1. interstitial H in the subsurface of ferromagnetic Ni(111), the most weakly bound atom of an adsorbed layer of 14.7 H atoms/nm² (7 per cell), with the others left on the surface, most stable site up to 2.15 Å deep: rev-vdW-DF2 vibrational wavenumber of H in the frozen host (lowest of its three modes) 765 cm^-1, ν<sub>mid</sub>(H) (middle of 3 modes, fixed host) 826 cm^-1, highest of the three vibrational frequencies of H (host atoms fixed) 878 cm^-1
2. the transition state for diffusion of H into the stepped Ru(10-15) surface, the most weakly bound atom of an adsorbed layer of 9.9 H atoms/nm² (10 per cell), with the others left on the surface, between its most stable site up to 2.15 Å deep and that 2.15 to 4.3 Å deep: rev-vdW-DF2 H vib. freq. (fixed host, lower of 2 modes ⊥ to path) 1770 cm^-1, H vibrational frequency (higher of two transverse modes, frozen lattice) 1842 cm^-1
3. H at a subsurface interstitial site of Mo(100), the most weakly bound atom of an adsorbed layer of 10.1 H atoms/nm² (8 per cell), with the others left on the surface, most stable site up to 2.15 Å deep: rev-vdW-DF2 vibrational wavenumber of H in the frozen host (lowest of its three modes) 705 cm^-1, ν<sub>mid</sub>(H) (middle of 3 modes, fixed host) 1464 cm^-1, highest of the three vibrational frequencies of H (host atoms fixed) 1568 cm^-1